Computed values

| formula | space group | system | method | remark | net spin moment [μB/atom] | measured |
|---|---|---|---|---|---|---|
| Cu4GeNi2O10Si | Cm, no. 8 | +0.75% uniaxial strain along [001] | DFT-r2SCAN | doubtful: two programs disagree under PBEsol | 0.44 | - |
| Co2Pt | Cmcm, no. 63 | spins up-down-up-down | WC | - | 0.00 | - |
| Rb2CuNiCl6 | P-3m1 | - | PBEsol+SOC | - | 0.30 | - |
| ClEuF | P4/nmm, no. 129 | +2% uniaxial strain along [001], other dimensions held | DFT-HSE06 | - | 2.33 | - |
| FeB (iron monoboride) | Cmcm, no. 63 | +0.5% uniaxial strain along [010] | r²SCAN-L | - | 0.71 | unstrained FeB (Pnma): saturation moment per atom 0.56 μB (extrapolated to 0 K) |
| TiCr2AlC2 | P63/mmc | at 20 GPa | DFT-r2SCAN | - | 0.39 | - |
| BaCoO6Ta | P312, no. 149 | spins parallel | DFT-r2SCAN | - | 0.22 | - |
| Fe3PtSi4 | R3, no. 146 | - | rMS-RPBEl | - | 0.25 | - |